formula, symmetry, case, theory, remark, result
monoclinic Sc2Mn3ZnCd3, Cm, -, SevenNet-0 (machine-learned potential), -, "maximum phonon frequency at Γ (simulation cell) 207.1 cm-1; E_mix (ref. Sc2Mn3Zn4 and Sc2Mn3Cd4, both Fmmm) 9.102 meV atom⁻¹"
Cu2MoCl6, -, 2D form, DFT-HSE06, -, VBM depth below vacuum 6.85 eV
orthorhombic Ca2In3 (100), Fdd2, film thickness 8.1 Å, r2SCAN+rVV10+SOC, -, DOS within ~0.2 eV of E_F 0.537 states/eV per atom
monoclinic In5As3S3, Pm, "neutral arsenic monovacancy (VAs) (site 2 of 2), 33 atoms per supercell, pure elements as reference", DFT-r2SCAN, -, ΔE_f 2.73 eV
monoclinic TaMo3Se6Te2, Cm, "neutral tellurium monovacancy (VTe) (next to 1 Mo and 2 Ta), 24 atoms per supercell, pure elements as reference", rVV10, -, ΔE_f 1.83 eV
hexagonal SrIrZn2, P63/mmc, -, SevenNet-l3i5 (machine-learned potential), without LO-TO splitting, highest-frequency Γ mode without LO–TO splitting 204 cm-1
Heusler FeCo2Ga (110), -, film thickness 8.0 Å, DFT-r2SCAN, -, WF 4.70 eV
orthorhombic TlPbBr3 (100), Cmcm, film thickness 8.7 Å, DFT (LDA), -, E_vac − E_CBM 3.56 eV
trigonal Ti3Pt2NiSi3, P3m1, -, r2SCAN+rVV10, -, heat of formation -0.95 eV/atom
Fe2Pt2Ni3, C2/m, -, BEEF-vdW, -, computed electronic band gap 0.00 eV
LaNi2Si2, P4/nmm, "(100) surface, 6.1 Å film", DFT-r2SCAN, -, average nearest-neighbour interatomic distance 2.437 Å; slab thickness between the outermost nuclei 4.316 Å; minimum distance between any two atoms 2.240 Å
tetragonal Hf2AgCu, P4mm, "neutral hafnium monovacancy (VHf) (next to 4 Ag, 2 Cu and 8 Hf), 32-atom supercell", DFT-r2SCAN, -, average nearest-neighbor outward relaxation at the defect site -0.072 Å; maximum change in position of a host atom 0.262 Å